| compound | symmetry | system | functional | remark | result |
|---|---|---|---|---|---|
| SnAlBa$_{6}$Sb | #174 | - | PET-OMat-S (machine-learned potential) | without LO-TO splitting | highest Γ-point phonon frequency 168 cm⁻¹ |
| NiK$_{2}$H$_{4}$ | #139 | - | mTASK | doubtful | electron effective mass m* 1.48 m_e |
| ordered CaTe$_{0.75}$S$_{0.25}$ | #221 | - | r2SCAN | - | average volume per atom 30.5 Å^3/atom |
| K$_{2}$Te$_{5}$ | #12 | - | PBEsol | - | Hill-averaged shear modulus G$_{H}$ 8.52 GPa; Young's modulus (Voigt–Reuss–Hill average) 22.47 GPa; VRH Poisson's ratio 0.318; polycrystalline longitudinal sound velocity 2.601 km/s; polycrystalline shear wave velocity 1.343 km/s; Debye characteristic temperature from elastic data 135.7 K |
| C4H4O2 | P21 | +1% biaxial strain in the (001) plane | evGW@r²SCAN | - | computed energy gap 8.01 eV |
| YIrFeB2 | I-4m2 | - | HSE06 | - | DOS near E$_{F}$ (about ±0.2 eV) 0.183 states/eV per atom |
| NbMo11 | Immm | - | MACE-MPA-0 (machine-learned potential) | - | Hill-averaged shear modulus G$_{H}$ 109.1 GPa; Young's modulus (Voigt–Reuss–Hill average) 292.6 GPa; VRH Poisson's ratio 0.342; polycrystalline longitudinal sound velocity 6.729 km/s; polycrystalline shear wave velocity 3.301 km/s; Debye characteristic temperature from elastic data 439.1 K |
| GaReMoC | #164 | - | r2SCAN | - | ΔE$_{f}$ 0.12 eV atom⁻¹ |
| ScYCSe | #186 | - | PBEsol | - | average volume per atom 17.7 Å^3/atom |
| KCoBa$_{2}$N | #123 | - | BEEF-vdW | - | DOS near E$_{F}$ (about ±0.2 eV) 0.858 states/eV per atom; elastic stiffness c11 48.87 GPa; elastic stiffness c12 5.99 GPa; elastic stiffness c13 16.45 GPa; elastic stiffness c33 126.2 GPa; elastic stiffness c44 14.22 GPa |
| SnGeSi3 | Imm2 | - | PET-OMat-S (machine-learned potential) | - | bulk modulus 66 GPa |
| Al$_{4}$Ga$_{2}$InSc$_{3}$As$_{10}$ | #5 | - | HSE06 | - | computed energy gap 1.72 eV |
| Mn5B6 | Cmmm | no spin | LDA | - | DOS near E$_{F}$ (about ±0.4 eV) 1.081 states/eV per atom |
| ordered In$_{0.5}$Sc$_{0.5}$BN$_{2}$ | #156 | - | vdW-DF | - | computed energy gap 1.18 eV |
| ZrMgO$_{3}$ | #99 | - | LDA+U | - | electron effective mass m* 0.44 m_e |
| Pd$_{5}$Co$_{3}$ | #123 | -3% biaxial strain in the (001) plane | PBEsol+SOC | - | net magnetic moment μ 0.90 Bohr magnetons per atom |